DFT (LDA) predicts that vanadium dioxide(R) has a net magnetic moment μ of 0.3 μB/atom.